DFT results

clean (-111) surface of monoclinic HfO₂, one impact of a neutral 25 eV Br atom, incident along the normal, aimed at a point 0.1 Å from the highest Hf atom, on a line that passes 1.69 Å from O at the top and 0.10 Å from Hf 0.9 Å below the top, slab at 0 K, depths below the host's highest atom, negative above it by r2SCAN molecular dynamics (remark: the total energy wasn't well conserved; one trajectory, not a mean) => total kinetic energy of the slab atoms after 1.2 fs 0.00 eV, total kinetic energy of the slab atoms after 9.2 fs 0.00 eV, total kinetic energy of the slab atoms after 17.3 fs 0.01 eV, total kinetic energy of the slab atoms after 25.3 fs 0.05 eV, total kinetic energy of the slab atoms after 33.5 fs 0.23 eV, total kinetic energy of the slab atoms after 42.8 fs 5.77 eV
bare Ru(0001), one impact of a neutral 75 eV Ar atom, incident along the normal, aimed at a point 0.1 Å from the middle of the widest gap between the top atoms, on a line that passes 1.46 Å from Ru at the top and 1.58 Å from Ru at the top, slab at 0 K, depths below the host's highest atom, negative above it by r2SCAN molecular dynamics (remark: one trajectory, not a mean) => total kinetic energy of the slab atoms after 22.5 fs 5.81 eV, total kinetic energy of the slab atoms after 27.3 fs 13.86 eV, total kinetic energy of the slab atoms after 30.5 fs 27.46 eV, total kinetic energy of the slab atoms after 40 fs 47.95 eV, total kinetic energy of the slab atoms after 62.2 fs 39.31 eV, total kinetic energy of the slab atoms after 92.5 fs 22.50 eV
reconstructed F-terminated amorphous SiO₂, one impact of a neutral 25 eV Xe atom, incident along the normal, on a line that passes 0.56 Å from F 1.4 Å below the top and 0.92 Å from Si 2.3 Å below the top, slab at 0 K, depths below the host's highest atom, negative above it by r2SCAN molecular dynamics (remark: the total energy wasn't well conserved; one trajectory, not a mean; a learned potential made the glass) => total kinetic energy of the slab atoms after 85 fs 7.62 eV, total kinetic energy of the slab atoms after 191.8 fs 6.80 eV, total kinetic energy of the slab atoms after 317.8 fs 5.00 eV, total kinetic energy of the slab atoms after 473.8 fs 3.60 eV, total kinetic energy of the slab atoms after 590.8 fs 2.40 eV, total kinetic energy of the slab atoms after 632.8 fs 2.27 eV
Cl-terminated Si(100)-(2×1) (one Cl per dimer atom), one impact of a neutral 50 eV Kr atom, incident along the normal, on a line that passes 1.91 Å from Si 1.2 Å below the top and 0.14 Å from Si 2.5 Å below the top, slab at 0 K, depths below the host's highest atom, negative above it by r2SCAN molecular dynamics (remark: one trajectory, not a mean) => total kinetic energy of the slab atoms after 38 fs 0.69 eV, total kinetic energy of the slab atoms after 44.3 fs 0.81 eV, total kinetic energy of the slab atoms after 58.2 fs 8.83 eV, total kinetic energy of the slab atoms after 117 fs 22.42 eV, total kinetic energy of the slab atoms after 316.2 fs 7.63 eV, total kinetic energy of the slab atoms after 583.2 fs 6.05 eV
clean (111)-oriented copper surface, one impact of a neutral 50 eV Ar atom, incident at 75° from the normal, on a line that passes 1.76 Å from Cu at the top and 1.16 Å from Cu at the top, slab at 0 K, depths below the host's highest atom, negative above it by r2SCAN molecular dynamics (remark: one trajectory, not a mean) => total kinetic energy of the slab atoms after 145.6 fs 0.62 eV, total kinetic energy of the slab atoms after 189.8 fs 0.66 eV
clean (100)-oriented tungsten surface, one impact of a neutral 25 eV He atom, incident along the normal, on a line that passes 0.93 Å from W at the top and 1.44 Å from W 1.5 Å below the top, slab at 0 K, depths below the host's highest atom, negative above it by r2SCAN molecular dynamics (remark: one trajectory, not a mean) => total kinetic energy of the slab atoms after 12.5 fs 0.43 eV, total kinetic energy of the slab atoms after 14.6 fs 0.48 eV, total kinetic energy of the slab atoms after 22 fs 1.02 eV, total kinetic energy of the slab atoms after 55.8 fs 3.46 eV, total kinetic energy of the slab atoms after 112.9 fs 5.56 eV, total kinetic energy of the slab atoms after 186.1 fs 6.31 eV
bare (0001) surface of β-Si₃N₄ in a reconstructed form, one impact of a neutral 25 eV Ne atom, incident along the normal, on a line that passes 1.78 Å from N 0.8 Å below the top and 0.46 Å from Si 1.9 Å below the top, slab at 0 K, depths below the host's highest atom, negative above it by r2SCAN molecular dynamics (remark: one trajectory, not a mean) => total kinetic energy of the slab atoms after 115.8 fs 7.12 eV, total kinetic energy of the slab atoms after 157 fs 5.44 eV
bare TiN(100), one impact of a neutral 35 eV Ar atom, incident along the normal, aimed at a point 0.1 Å from the highest atom, which is N, on a line that passes 0.10 Å from N at the top and 0.10 Å from Ti 2.2 Å below the top, slab at 0 K, depths below the host's highest atom, negative above it by r2SCAN molecular dynamics (remark: one trajectory, not a mean) => total kinetic energy of the slab atoms after 1 fs 0.00 eV, total kinetic energy of the slab atoms after 6 fs 0.00 eV, total kinetic energy of the slab atoms after 11 fs 0.02 eV, total kinetic energy of the slab atoms after 16.3 fs 0.81 eV, total kinetic energy of the slab atoms after 22.6 fs 6.11 eV, total kinetic energy of the slab atoms after 25.4 fs 7.29 eV